Computed values

| Compound | Symmetry | System | Functional | Remark | Result |
|---|---|---|---|---|---|
| cubic copper | Fm-3m, #225 | surface step with line direction [1-12] on the (110) plane, non-reconstructed (5 3 -1) vicinal slab, 1 ML step height, 4.1 Å terrace width | r2SCAN+rVV10 on rescaled PBEsol geometries | rough, as it depends on the slab's thickness; such dipoles came out smaller than the few measured ones | step dipole moment per repeat unit (positive when it reduces the work function) 0.013 D |
| gas-phase reaction CH3C(CH2)CH3 → CH3C(CH2)CH2 + H | - | - | r2SCAN-D4//PBE0-D3(BJ) | - | molar enthalpy of reaction at 298 K 346.5 kJ/mol |
| gas-phase dissociative electron attachment e⁻ + ZnMe(NEtMe) → Zn(NEtMe) + CH3⁻ | - | - | r2SCAN-D4//ωB97X-D3(BJ) | not checked against measurements | minimum energy thermochemically required for the reaction at 0 K 3.18 eV |
| freestanding (010)-oriented HfO2 thin film 4 cation layers thick, cut from the ferroelectric orthorhombic Pca2_1 phase | - | bulk polarization along c, pristine surfaces | one-shot HSE06 on r2SCAN+rVV10 orbitals and geometries | this method missed its lab check; it may have no barrier to the lower form; only metastable; the k-mesh can miss a band edge | ionization energy from the bulk VBM averaged over both surfaces 8.61 eV |
| the gas-phase dissociative ionization e⁻ + CH3C≡CH → CH3CC + H⁺ + 2 e⁻ | - | parent molecule: propyne | PBE0-D3(BJ)//ωB97X-D3(BJ) | - | minimum energy thermochemically required for the reaction at 0 K 19.27 eV |
| gas-phase ion-pair formation e⁻ + BCl3(PMe3) → BCl2(PMe3)⁺ + Cl⁻ + e⁻ | - | - | B2GP-PLYP-D3(BJ)//ωB97X-D3(BJ) | not checked against measurements | minimum energy thermochemically required for the reaction at 0 K 6.42 eV |
| bare α-Al2O3(0001) | - | ordered monolayer of the thiol C11H24S (R-SH → RS* + H*, R = undecyl, H* on a surface anion), 5.11 molecules per nm², 1 per cell | rev-vdW-DF2 | this kind of calculation missed its lab check; such changes were mostly too negative | Φ_coated − Φ_uncoated (step in E_vac at zero band bending) 0.50 eV |
| elementary step BH3* → BH2* + H* on F-covered Ir(111) with 7.8 preadsorbed F atoms per nm² | - | A = 1.03 nm² | harmonic transition-state theory on rev-vdW-DF2 | this method missed its lab check on clean surfaces' barriers; any barrier to entering the layer is left out; no saddle was found on the path | log10 of the reactive uptake coefficient at 300 °C, excluding site blocking by the layer 0.0 |
| gaseous InCl(OEt) | - | name: chloro(ethoxo)indium | ωB97X-D3(BJ) | - | energy of zero-point vibrations 1.925 eV |
| amorphous indium-zinc oxide (1:2 In:Zn) | - | Zn atom (bonded to 4 O; 2.54 Å from the defect) at an O vacancy (charge 0; the missing O was bonded to 2 In and 3 Zn; nearest metals Zn at 2.0 Å, In at 2.0 Å, Zn at 2.1 Å, In at 2.2 Å and Zn at 2.5 Å) | r2SCAN meta-GGA | not checked against measurements; a learned potential made the glass; it may ionize in a larger cell; with the core hole its sign may differ | ΔEB(Zn 1s, initial state) with respect to the pristine-film Zn average 0.39 eV; Zn 1s BE shift (initial state only, same atom, defective minus pristine) -0.13 eV |
| non-crystalline In–Ga–Zn oxide with [In]:[Ga]:[Zn] = 2:3:1 | - | O atom (bonded to 2 In and 2 Ga; 3.99 Å from the defect) at interstitial H (charge -1; as H on metal; nearest metals Ga at 1.8 Å, In at 2.0 Å, Ga at 2.8 Å, Ga at 3.0 Å and Ga at 3.2 Å) | HSE06 on r2SCAN geometries | such values missed their lab check; a learned potential made the glass; usually not the lowest form at this charge | C_Q(¹⁷O) 2.28 MHz |
| TiN(111), with a full layer of O in the places of the next N, and H on one O in three | - | reaction O-H* + AlMe2(OiPr) → O-AlMe(OiPr)* + CH4 (AlMe2(OiPr) = isopropoxodimethylaluminium), 0.93 nm² cell, gas at 10 Pa | transition-state theory on rev-vdW-DF2//r2SCAN+rVV10 | this method missed its lab check on sticking probabilities | log10 of net reaction events per site per second at 150 °C, disregarding competing reactions 4.4; log10 of net reaction events per site per second at 250 °C, disregarding competing reactions 4.3; log10 of net reaction events per site per second at 350 °C, disregarding competing reactions 4.3; log10 of net reaction events per site per second at 450 °C, disregarding competing reactions 4.3 |
| fluorinated monoclinic HfO2(-111), with 18.3 F per nm² | - | reaction Hf(C2H5)* + F* + C2H6(g) → Hf(C2H5)2* + HF(g) at a top Hf atom (originally bonded to already come out onto the surface, 6.3 Å from its site, and has 6 F), in a rebuilt form of the surface, 1.31 nm² cell | ωB97M-V//r2SCAN+rVV10 | not checked against measurements; the surface has many rebuilt forms, and lower ones may exist; the surface is metastable, as it has a lower form | reaction energy of the ligand's uptake 2.41 eV |
| gaseous SbCl3(NHMe2) | - | - | PBE0-D3(BJ) | - | shortest center-to-ligand Sb-Cl distance 2.359 angstrom; longest antimony-chlorine distance from centre to ligand 2.395 angstrom; R(Sb-N), central atom-ligand 2.598 angstrom; IAO atomic charge at the Sb centre 1.06 e; QTAIM charge on the central Sb 1.63 e |
| gas-phase dissociative ionization e⁻ + SnMeF2 → SnMeF + F⁺ + 2 e⁻ | - | - | B2GP-PLYP-D3(BJ)//ωB97X-D3(BJ) | not checked against measurements | minimum energy thermochemically required for the reaction at 0 K 20.87 eV |
| cubic tungsten | Im-3m, #229 | bound vacancy–helium pair | r2SCAN+rVV10 on rescaled r2SCAN geometries | not checked against measurements | common logarithm of the vacancy content per matrix atom that puts half of the He in He–vacancy complexes at 100 °C -64.9; common logarithm of the vacancy content per matrix atom that puts half of the He in He–vacancy complexes at 400 °C -35.6; common logarithm of the vacancy content per matrix atom that puts half of the He in He–vacancy complexes at 800 °C -22.0 |
| amorphous In-Ga oxide (In:Ga = 1:1) | - | In atom (bonded to 6 O; 3.69 Å from the defect) at interstitial H (charge -1; as H on metal; nearest metals Ga at 1.5 Å, In at 1.9 Å, In at 3.1 Å, Ga at 3.2 Å and Ga at 3.2 Å) | LAK on r2SCAN geometries | such values missed their lab check, which had only other elements; a learned potential made the glass; usually not the lowest form at this charge; the sign means little, as η is near 1 | ¹¹⁵In quadrupolar coupling constant C_Q -200 MHz |
| amorphous Ga-Zn oxide (Ga:Zn = 1:1) | - | O atom (neighbours Ga at 1.86 Å (which has 3 O), Ga at 1.88 Å (4 O), Zn at 1.95 Å (4 O); 3.01 Å from the defect) at an O vacancy (charge +1; the missing O was bonded to 1 Ga and 2 Zn; nearest metals Ga at 1.6 Å, Zn at 1.8 Å, Zn at 2.3 Å, Ga at 3.1 Å and Ga at 3.5 Å) | LAK on r2SCAN geometries | not checked against measurements; a learned potential made the glass; this form is never the stable one in HSE06 | ¹⁷O Fermi contact term -40.9 MHz; smallest-magnitude principal value of the ¹⁷O hyperfine tensor -24.2 MHz; principal ¹⁷O HFCC (middle in magnitude) -24.6 MHz; largest-magnitude principal value of the ¹⁷O hyperfine tensor -74.1 MHz |
| one Cl atom replacing one O atom in amorphous In-Ga-Zn oxide (In:Ga:Zn atomic ratio 1:3:2) | - | charge -1, as a chloride ion, with two electrons trapped near it, with Cl bonded to Ga at 2.27 Å, Zn at 2.62 Å, Zn at 2.65 Å | r2SCAN meta-GGA | a learned potential made the glass | highest harmonic wavenumber of the defect with the host atoms frozen 279 1/cm; Bader effective charge of that Cl -0.66 e |
| gas-phase reaction YBr3 → YBr2 + Br | - | - | a collision-limit estimate on CCSD(T)//PBE0-D3(BJ) | not checked against measurements | log10(k∞,max/s⁻¹) at 200 °C -32.8; log10(k∞,max/s⁻¹) at 300 °C -24.1; log10(k∞,max/s⁻¹) at 400 °C -17.9 |
| H-terminated Si(100)-(2×1) (one H per dimer atom) | - | band of the bend of SiH bonded to three Si (4 modes per cell) at the reacting site after the step Si-H* + Si(nPr)Cl3 → Si-Si(nPr)Cl2* + HCl, simulation cell of 1.2 nm² | DFT (PBEsol) | the product may have lower forms | harmonic band position averaged over modes with intensities as weights 587 1/cm |
| Ti_Mo with an adjacent S vacancy in freestanding single-layer 2H-MoS2 | - | - | r2SCAN+rVV10 | not checked against measurements | formation energy when neutral (from hcp Ti, bcc Mo and α-S) 2.27 eV |
| CaSi2 | R-3m | Ca on Si's site paired with one Si vacancy | r2SCAN + transition-state theory with r2SCAN vibrations | this method missed its lab check on diffusion in compounds; a lower path may exist | log₁₀(Dd / cm² s⁻¹) of the defect itself at 300 °C, perpendicular to the c axis -24.6 |
| gas-phase dissociation BCl(NMe3) → B(NMe3) + Cl | - | - | PBE0-D3(BJ)//ωB97X-D3(BJ) | not checked against measurements | BDE(0 K) 4.79 eV |
| SiC | F-43m | recoiling C atom, bonded to 4 Si, 184-atom cell at 0 K, kicked along [-0.08 -1 -0.75], 33° from pointing at a bonded neighbour, on a line that passes 0.5 Å from the C atom 3.0 Å ahead, one trajectory after a recoil of 29.7 eV | r2SCAN meta-GGA | not checked against measurements | stored energy E_stored of the displacement damage after structural relaxation 6.41 eV |
| interstitial B in the subsurface of Al/Sc-terminated Al3Sc(111) | - | 1.1 B atoms/nm², lowest-energy site within 2.15 Å below the surface | RPBE on rescaled rev-vdW-DF2 geometries | the same calculation in rev-vdW-DF2 missed its lab check on pure metals; a host atom moved far off its site | B absorption energy E_abs referenced to gas-phase BH3 − 3/2 H2 (negative values are exothermic) -0.14 eV; energy relative to the B adatom 0.02 eV |
| cubic LaIrSi | P213, #198 | geometry optimized at the r²SCAN level | r2SCAN+SOC + Boltzmann transport with a constant mean free path | the same calculation in r2SCAN missed its lab check | apparent Hall density at T = 295 K based on the magnitude of the average RH 0.746 ×10²² cm⁻³; Hall-effect mobility at 295 K per nm of carrier mean free path 2.26 cm²/Vs |
| amorphous In2O3 | - | In atom (neighbours O at 2.05, 2.13, 2.13, 2.28 and 2.28 Å; nearest metal In at 3.21 Å; 5.41 Å from the defect) at an O vacancy (charge +1; the missing O was bonded to 3 In; nearest metals In at 1.9 Å, In at 2.0 Å, In at 2.9 Å, In at 3.6 Å and In at 3.7 Å) | r2SCAN meta-GGA | a learned potential made the glass; it may ionize in a larger cell; this form is never the stable one in HSE06 | site-projected s spin magnetisation (PAW sphere) 0.003 electrons; p-orbital spin population in the atom's PAW sphere 0.001 electrons; d component of the site-projected spin magnetisation (PAW sphere) 0.000 electrons |
| rutile TiO2 with 2 Al for Ti and 1 O vacancy in 16 formula units | - | lowest arrangement found, (001) film at +2% biaxial strain, space group Cm, the ideal rutile cell's axes a ≤ b | DFT (PBEsol) | not checked against measurements; the rutile cell can't hold a distortion that may lower it; undoped rutile TiO2 comes out much too soft; includes local shifts around the defects | mean polar displacement Δ_Ti along a 0.028 angstrom; polar displacement parallel to b averaged over titanium sites 0.028 angstrom; avg. Ti polar shift ∥ c 0.052 angstrom |
| non-crystalline In–Ga–Zn oxide with [In]:[Ga]:[Zn] = 1:3:6 | - | O atom (bonded to 2 In and 2 Zn; 2.89 Å from the defect) at an O vacancy (charge 0; the missing O was bonded to 1 In and 2 Zn; nearest metals Zn at 1.6 Å, Zn at 1.7 Å, In at 1.9 Å, Zn at 3.0 Å and Zn at 3.0 Å) | r2SCAN meta-GGA | such values missed their lab check; a learned potential made the glass | C_Q(¹⁷O) -3.04 MHz; EFG tensor asymmetry 0.68 |
| Si3Ge (P-4m2) with C on 0.694% of the Si sites (2.5×10²⁰ cm⁻³) | - | ordered alloy, periodic array of neutral dopants, site beside 4 Si, at the undoped r2SCAN lattice, site symmetry -42m | r2SCAN meta-GGA | not checked against measurements; another form is close in energy, and other methods may prefer it | average bond length around C 2.023 angstrom; deviation of the carbon position from the ideal site 0.00 angstrom; average first-nearest-neighbor (1NN) distance at the host site prior to substitution 2.362 angstrom; mean stress-free linear lattice strain -0.211 %; stress-free strain along c -0.210 %; stress-free strain perpendicular to c -0.211 % |
| β-Si3N4(0001) substrate with reactive-site densities of 6.0 NH2/nm² and 6.0 NH/nm² | - | reaction N-H* + Ru(EtCp)(dmpd) → N-Ru(EtCp)* + Hdmpd (first ligand exchange; dmpd = 2,4-dimethylpentadienyl), surface supercell of 1.50 nm² | transition-state theory on rev-vdW-DF2//r2SCAN+rVV10 | r2SCAN+rVV10 missed its lab check on barriers; the products lie above the transition state | log10[k(100 °C)/s⁻¹], starting from the adsorbed state -10.0; log10[k(200 °C)/s⁻¹], starting from the adsorbed state -5.1; log10[k(300 °C)/s⁻¹], starting from the adsorbed state -2.0; log10[k(400 °C)/s⁻¹], starting from the adsorbed state 0.2 |